compound; case; functional; remark; result
gas-phase reaction Zr(iBu)(NMe2)3 → ZrH(NMe2)3 + Me2C=CH2; -; ωB97M(2)//PBE0-D3(BJ); not checked against measurements; enthalpy of activation at 298 K (one step) 121.6 kJ/mol
gas-phase ligand-exchange reaction YCl3 + Si2H6 → YHCl2 + SiH3SiH2Cl; -; PBE0-D3(BJ)//ωB97X-D3(BJ); not checked against measurements; Δ_rH(298 K) 146.7 kJ/mol
Ge(001)-(2×1) with all other surface sites capped by H; reaction BH3(g) → BH2* + H* (dissociative adsorption) at the two atoms of one dimer (bare Ge and bare Ge), 2.56 nm² cell; transition-state theory on RPBE//r2SCAN+rVV10; r2SCAN+rVV10 missed its lab check on barriers; lg(k/s⁻¹), adsorbed state → TS, at 300 °C 12.1
wurtzite-structure (B4) CoO(0001) with 5.7 bridging OH per nm², standing in for the native oxide of cobalt; reaction OH* + aniline → NHPh* + H2O, 1.40 nm² cell, gas at 10 Pa; transition-state theory on r2SCAN+rVV10; this method missed its lab check on sticking probabilities; "log10(k_−1/s⁻¹) for the reverse step at 250 °C 13.0; decadic logarithm of the reaction probability per incident molecule at 250 °C -2.1"